First-principles data

Q: What does r2SCAN+U give for monoclinic Ba₂MnTaO₆ in C2/c?
A: The K_0 is 148 GPa.

Q: What does r2SCAN give for orthorhombic LiCa₂InGe₂ in Pnma?
A: The hole effective mass along b is 0.092 m_0, the hole effective mass along [001] is 0.45 m_0 and the hole effective mass along the a axis is 0.55 m_0.

Task: estimate the r2SCAN result for orthorhombic Sc₆CuIn₅ in Cmmm.
Answer: minimum Sc–In interatomic distance 2.99 angstrom and minimum Sc–Cu interatomic distance 3.02 angstrom

Q: What does r2SCAN give for orthorhombic V₁₃Mo₃ in Amm2?
A: The CIELAB lightness is 80, the a* value is -1, the CIE 1976 b* coordinate is 4 and the CIELAB chroma is 4.

Q: What does r2SCAN give for monoclinic Pd₄AuS in C2/c?
A: The absorption cross section per unit volume of a small sphere in water from 400 to 700 nm is 17 μm²/μm³ and the absorption cross section per unit volume of a small sphere in water from 700 to 1350 nm is 5.6 μm²/μm³.

Q: What does HSE06 give for tetragonal HfPt₅Si in P4/mmm?
A: The calculated band-gap energy is 0.0 eV.

Q: What does r2SCAN give for monoclinic Pd₅Bi₄ in C2/m?
A: The bare plasma frequency ω_pl is 4.47 eV, the rms band velocity at the Fermi level is 5.90 ×10⁵ m/s, the ρλ is 15.3 ×10⁻¹⁶ Ω m², the minimum plasma frequency is 3.80 eV, the plasma frequency along the direction where it is highest is 4.97 eV and the ρ_0λ along the best axis is 12.5 ×10⁻¹⁶ Ω m².

Task: estimate the r2SCAN+rVV10 result for orthorhombic YInTe₂ in Pmmn.
Answer: mean Y Bader volume 17.0 Å^3, mean In Bader volume 28.6 Å^3 and mean Te Bader volume 43.1 Å^3